Hf1 Pt1 Zn11 in No. 12
functional: r²SCAN
wavelength (dip in reflectance): 480 nm
reflectance (dip in reflectance): 52 %

Y5NiZn4 in P4/mmm
functional: r²SCAN
wavelength (dip in reflectance): 420 nm
reflectance (dip in reflectance): 44 %

Ba2 Ge2 N1 Ru2 in No. 12
functional: r²SCAN
wavelength (dip in reflectance): 520 nm
reflectance (dip in reflectance): 39 %

Sc2MgAg2Au2In in P-4m2
functional: r²SCAN
wavelength (dip in reflectance): 430 nm
reflectance (dip in reflectance): 39 %